Q: What does scalar-relativistic MP2 give for the Zr–Ru pair (neutral atoms, isolated) (lowest electronic state found, relative to the separate atoms) (remark: not checked against measurements; less sure, as one determinant describes the pair poorly)?
A: The interatomic potential at 0.45 Å is 3556.5 eV, the interatomic potential at 0.8 Å is 514.6 eV, the interatomic potential at 1.2 Å is 58.47 eV and the interatomic potential at 1.3 Å is 31.10 eV.